DFT results

GGA-PBEsol predicts that a (100) slab of Zr2Ni2Sn (space group P42/mnm) (thickness t = 14.0 Å) has a computed energy band gap of 0.00 eV.
r²SCAN predicts that the (110) surface of GaTaO4 (space group C2/m) (10.8 Å film) has a CBM depth below vacuum of 3.10 eV.
HSE predicts that a (10-10) slab of β-SrCN2 (thickness t = 3.4 Å) has a CBM depth below vacuum of 2.32 eV.
r2SCAN+rVV10 gives a neutral Ta-on-Cu antisite in TaIr2Cu (space group I4/mmm) (32-atom cell) an electronic DOS in a window of about ±0.4 eV centered on the Fermi energy of 0.429 states/eV per atom.
r²SCAN gives a substitutional N impurity at the O site (6-fold site) in Na2MgIrO4 (space group P2/m) (1 of 16 replaced) a unit-cell parameter a of 5.248 angstrom, a cell parameter along the b axis of 3.138 angstrom, a unit cell dimension c of 5.554 angstrom, a mean dopant-site bond length (CN = 6) of 2.255 angstrom and a lattice volume change on a per-atom basis of 0.740 %.
HISS predicts that a substitutional Ga impurity at the B site in AlB2 (space group P6/mmm) (1 of 48 replaced) has an electronic DOS in a window of about ±0.4 eV centered on the Fermi energy of 0.106 states/eV per atom.
GGA-PBEsol gives a substitutional In impurity at the Zn site in Sr2ZnNSb (space group P21/m) (1 of 8 replaced) a ΔE_sub of 1.21 eV.
r2SCAN+D3(BJ) gives the (001) surface of aragonite CaCO3 (space group Pnma) (11.9 Å film) a surface formation energy of 0.87 J/m^2. Measurements on CaCO3 (R-3c) find a surface energy of 0.23 J/m² (single crystal, solid-vapour).